Simulation summary

- Co2MnSn [Fm-3m]: GGA-PBE energy of the cheapest swap of two unlike atoms 1.33 eV
- orthorhombic InLaSb2 [Cmcm, #63]: r²SCAN energy of the cheapest swap of two unlike atoms 1.55 eV